Simulation summary

Task: estimate the r2SCAN on r2SCAN+rVV10 geometries result for a surface N atom (bonded to 3 Ga, and to F of the adsorbate; 0.1 Å below the adsorbate-free surface's top heavy atom) beside reacted SF6 (split into F3S (on N), F (on N) and 2 × F (on Ga)) on bare GaN (101̄0) substrate (coverage 1.01 per nm²) (remark: other products may be lower).
Answer: net Bader charge of the nitrogen atom in the ground state -0.80 e